{"compound": "fcc Ni", "system": "vanadium substitutional", "method": "DFT-PBEsol", "local moment on the solute [μB]": -0.5, "change in the total moment from the defect [μB]": -4.7}
{"compound": "Au", "space_group": "Fm-3m", "system": "Mn on Au's site", "method": "RPBE", "local moment on the solute [μB]": 4.2, "change in the total moment from the defect [μB]": 4.4}
{"compound": "fcc Co", "system": "Cu(Co) defect", "method": "RPBE", "local moment on the solute [μB]": 0.1, "change in the total moment from the defect [μB]": -1.8}
{"compound": "alpha-Ti", "space_group": "P63/mmc", "system": "Zn on Ti's site next to a vacancy of Ti, in the lowest form on its migration path", "method": "RPBE", "local moment on the solute [μB]": 0.0, "change in the total moment from the defect [μB]": 0.0}